First-principles data

Al$_{4}$Cu$_{2}$NiRh (Imm2)
functional: DFT (PBEsol)
longitudinal acoustic velocity (polycrystalline average): 6.218 km/s
transverse acoustic velocity v$_{T}$ in polycrystalline form: 3.245 km/s
θ$_{D}$^el: 463.7 K

Mo$_{2}$Ta (Fd-3m), fixed TaCr$_{2}$ cell
functional: PET-OMat-S (machine-learned potential)
longitudinal acoustic velocity (polycrystalline average): 6.377 km/s
transverse acoustic velocity v$_{T}$ in polycrystalline form: 2.310 km/s
θ$_{D}$^el: 325.2 K

Ag$_{5}$La (F-43m)
functional: PET-OMAD-S (machine-learned potential)
longitudinal acoustic velocity (polycrystalline average): 3.640 km/s
transverse acoustic velocity v$_{T}$ in polycrystalline form: 1.765 km/s
θ$_{D}$^el: 217.9 K

Hf2N2Se (Immm)
functional: optB86b-vdW
longitudinal acoustic velocity (polycrystalline average): 4.949 km/s
transverse acoustic velocity v$_{T}$ in polycrystalline form: 2.651 km/s
θ$_{D}$^el: 340.3 K

L10 NiPd (P4/mmm)
functional: DFT (PBEsol)
longitudinal acoustic velocity (polycrystalline average): 5.405 km/s
transverse acoustic velocity v$_{T}$ in polycrystalline form: 2.742 km/s
θ$_{D}$^el: 393.2 K

CoNiAs (F-43m)
functional: r2SCAN meta-GGA
longitudinal acoustic velocity (polycrystalline average): 5.505 km/s
transverse acoustic velocity v$_{T}$ in polycrystalline form: 2.467 km/s
θ$_{D}$^el: 353.3 K

Ni3Mn3Ga2 (Pmmm), on the lattice of Ni3Zn3Ga2
functional: r2SCAN meta-GGA
longitudinal acoustic velocity (polycrystalline average): 5.558 km/s
transverse acoustic velocity v$_{T}$ in polycrystalline form: 2.933 km/s
θ$_{D}$^el: 422.0 K

Ca$_{8}$Rh (Fm-3m)
functional: r2SCAN meta-GGA
longitudinal acoustic velocity (polycrystalline average): 3.901 km/s
transverse acoustic velocity v$_{T}$ in polycrystalline form: 2.058 km/s
θ$_{D}$^el: 201.8 K

MnNi$_{2}$ (Cmcm)
functional: DFT (PBEsol)
remark: not the ground state
longitudinal acoustic velocity (polycrystalline average): 6.021 km/s
transverse acoustic velocity v$_{T}$ in polycrystalline form: 3.306 km/s
θ$_{D}$^el: 501.9 K

Pd$_{7}$Zr (Fm-3m), 3 GPa
functional: SevenNet-l3i5 (machine-learned potential)
longitudinal acoustic velocity (polycrystalline average): 5.034 km/s
transverse acoustic velocity v$_{T}$ in polycrystalline form: 2.336 km/s
θ$_{D}$^el: 312.4 K

Ir$_{2}$NiPt (Pmm2)
functional: DFT (PBEsol)
longitudinal acoustic velocity (polycrystalline average): 5.138 km/s
transverse acoustic velocity v$_{T}$ in polycrystalline form: 2.766 km/s
θ$_{D}$^el: 386.3 K

Pt$_{2}$Pu (Fd-3m)
functional: PET-OMat-S (machine-learned potential)
longitudinal acoustic velocity (polycrystalline average): 3.544 km/s
transverse acoustic velocity v$_{T}$ in polycrystalline form: 1.840 km/s
θ$_{D}$^el: 229.5 K